First-principles data

When (cyclopentadienyl)tris(dimethylamido)hafnium adsorbed on a full inhibitor layer of trimethylamine (bound by NMe3 → C3H8N* + ½ H2; 3.4 per nm²) on bare W(110) slab (slab cell with a surface area of 1.48 nm²) is calculated with optB88-vdW//r2SCAN+rVV10 (remark: not checked against measurements), the E_ads of the molecule (negative = bound) is -0.87 eV.
When iodoethane adsorbed on amorphous HfO2 with 6.7×10¹⁴ OH/cm² (slab cell with a surface area of 1.19 nm²) is calculated with optB88-vdW//r2SCAN+rVV10 (remark: not checked against measurements; one patch of a glass that a learned potential made), the E_ads of the molecule (negative = bound) is -0.89 eV.